Formula  Case  Theory  Remark  Result
regular Ga-O bonding site near the all-amorphous interface of HfO2 on InGa3Zn2O8  1.6 Å into the amorphous InGa3Zn2O8 from interface 2, total charge 0, reaction: among the atoms of Ga-O + H2, a step that breaks Ga-O, In-O, In-O, Hf-O, Hf-H and H-H and forms In-H, O-Hf and O-H  RPBE  one path at one site in one model; the reactants have a lower arrangement; not checked against measurements  ΔEIS vs. neutral site + H2(g) 1.38 eV
SiO2/Si(110)  Si atom (bonded to 4 Si at 2.33 to 2.38 Å; 3.8 Å from the defect's centre; 8.5 Å into the Si from the interface) at a Si vacancy (charge -1; spin moment 1 μB; 6.7 Å into the Si from the interface) in a stack  PBEsol ΔSCF on HSE06 geometries  atoms' shifts narrowly missed their lab check; one small model of the interface; the frozen core made Si's shifts 12% too large in test molecules  initial-state contribution to the Si 2p core-level shift relative to the same atom without the defect -0.35 eV; final-state contribution to the Si 2p core-level shift relative to the same atom without the defect -0.04 eV
Si in place of one Ti atom 3.8 Å below the Si/Ti-terminated Ti5Si3(0001) surface  -  rev-vdW-DF2  -  Si height above the topmost atoms of the clean surface -3.85 Å; off-center displacement of Si 0.01 Å; distance between Si and the closest Ti atom 2.48 Å; d_Si–Si (Si atom to closest Si) 2.61 Å; Bader net atomic charge Q(Si) -0.34 e; maximum host-atom displacement 0.14 Å
AlN (wurtzite), Sc content 45.8% of cation sites  stress-free, one quasi-random Al26Sc22N48 cell, single domain  DFT-PBEsol  uncertain, as one strain is very soft  d31 -78.0 pm/V; d15 -1.4 pm/V
elementary step AlBr2* + * → AlBr* + Br* on W(110)  -  RPBE//rev-vdW-DF2  a bond is so stretched that an adsorbate may be little more than its pieces; the barrier may be far too high, as the path may not begin at the reactant's lowest pose; the path may not begin at the reactant's pose; the saddle is mainly another motion than the bond's breaking  activation energy from the adsorbed reactant 0.59 eV
Ge(CF3)⁺ (rearranged) + H + 2e⁻ channel in the electron ionization of gas-phase GeH(CF3)  -  ωB97M-V//ωB97X-D3(BJ)  not checked against measurements  thermodynamic energy threshold E_thr at 0 K 10.09 eV
electron-induced loss of a singly charged fluorine cation from gas-phase ZrF4(CO) leaving neutral ZrF3(CO) and 2 free electrons  -  B2GP-PLYP-D3(BJ)//ωB97X-D3(BJ)  not checked against measurements  thermodynamic energy threshold E_thr at 0 K 23.86 eV
bare TiN(100) surface  reaction [C4H9S]* + Hf(NMe2)4 → NMe2* + [C4H9S]Hf(NMe2)3 (Hf(NMe2)4 = tetrakis(dimethylamido)hafnium) at a full inhibitor layer of butanethiol (bound by BuSH → C4H9S* + ½ H2; 5.6 per nm²), 1.78 nm² cell  optB88-vdW//r2SCAN+rVV10  not checked against measurements; from a constrained structure, not a true saddle; the reference layer relaxed to a lower form  transition-state energy relative to the separated reactants 6.37 eV